* FrCsPtH2 in I4mm: r2SCAN volume per atom 27.1 Å³ per atom
* IrNi2Ge4 in R-3m: optB88-vdW (remark: doubtful: it includes the strain energy of another functional's geometry) ΔEf -0.12 eV/atom
* Br12OsS2 in C2/m, No. 12, at 1.5 GPa: MS0 magnetic moment per atom 0.13 μ_B/atom
* Ga4Ge4Te3S in Pm: LDA calculated minimum vertical band gap 0.441 eV
* AgCu3S2 in R-3m, No. 166: PET-OMAD-S (machine-learned potential) volume per atom 15.3 Å³ per atom
* Cs2PbF6 in Fm-3m: HSE06 (remark: doubtful: it includes the strain energy of another functional's geometry) ΔEf -2.47 eV/atom
* Au2Pb3 in P6_3/mmc, No. 194, under biaxial strain of -0.5% in the (0001) plane: PBEsol volume per atom 26.3 Å³ per atom
* Cd2GeP3SbSi in P1, No. 1: TASK average electron effective mass 0.24 m_e
* AlCoRu6 in Pm-3, No. 200: MACE-MPA-0 (machine-learned potential) (remark: without LO-TO splitting) top zone-centre optical mode 312 cm^-1
* Cu2HfTe3 in P2_1/m, No. 11: r2SCAN+D3(BJ) ΔEf -0.51 eV/atom
* MgNiPI in Pmm2: PBEsol ΔEf -0.26 eV/atom
* MnPtTe in R3m, -1.5% uniaxial strain along [1-100]: PBEsol magnetic moment per atom 0.00 μ_B/atom
* C6H9N3O2 in P2_1, No. 4: HSE06+D3(BJ) (remark: doubtful: it includes the strain energy of another functional's geometry) ΔEf -0.36 eV/atom
* PSbSiZn in I2_12_12_1, No. 24: HSE06 average electron effective mass 0.21 m_e
* Hf6RhPb2 in P-62m: SevenNet-0 (machine-learned potential) B0 107 GPa
* Zr6CN4O in C2: SG4 D(E) averaged from about 0.4 eV below to about 0.4 eV above EF 0.307 states/eV per atom
* Sc2MnAuC in P4/mmm: r2SCAN (remark: not the ground state; doubtful) magnetic moment per atom 0.63 μ_B/atom
* CuCd2GaSe4 in Pmn21: HSE06 calculated minimum vertical band gap 1.362 eV, median optical transition energy 5.861 eV
* CoNi3Cu3 in I4mm: MACE-MPA-0 (machine-learned potential) (remark: without LO-TO splitting) top zone-centre optical mode 263 cm^-1
* C16H10ZnN4O2 in P-1, No. 2: rVV10 harmonic mean of the directional hole effective masses 2.590 m_e
* IrSnTe4 in P2/m, No. 10: LDA D(E) averaged from about 0.2 eV below to about 0.2 eV above EF 0.388 states/eV per atom
* O11SrTa4 in P6_322, No. 182, uniaxially strained by +2% along [1-100]: PBEsol calculated minimum vertical band gap 3.732 eV
* Nd2InNO3 in I4mm: PBEsol+U+SOC magnetic moment per atom 0.82 μ_B/atom
* C3H3BrN2O3 in P2_1/m, No. 11: MS0 (remark: doubtful: it includes the strain energy of another functional's geometry) ΔEf -0.10 eV/atom